| formula | case | functional | remark | isotropic O-17 hyperfine coupling constant of the atom with the largest spin density, charge state +1 [MHz] |
|---|---|---|---|---|
| O_i near the o-Hf0.5Zr0.5O2(100)/a-SiO2 interface | 1.6 Å into the orthorhombic Hf0.5Zr0.5O2 from interface 2, bonded to 2 Hf + 1 O + 1 Zr at charge +2, bonded to 1 Hf + 2 Zr at charge -2 | HSE06 hybrid DFT | one site in one model; this method missed its lab check | -61.1 |